formula, symmetry, case, theory, remark, result
rhombohedral ScInMn2O6, R3, "Ge at the In position (GeIn), 1/4 substitution", GGA-PBEsol, -, theoretical HOMO-LUMO gap 0.000 eV
monoclinic Sc3SiTe2, C2/m, -, HSE12, -, D(E) averaged from about 0.4 eV below to about 0.4 eV above E_F 0.316 states/eV per atom
tetragonal Ir3Rh5, P4/mmm, -, r²SCAN, -, cell parameter a 2.696 Å; unit-cell parameter c 15.30 Å; ρ 16.29 g/cm^3; mean nearest-neighbor separation 2.683 Å; shortest interatomic contact 2.679 Å
tetragonal MgSn7O8, I4mm, "Al at the Sn position (AlSn) (site 4 of 7), 1/14 substitution", PBEsol+D3, doubtful: it includes the strain energy of another functional's geometry, substitution energy -1.43 eV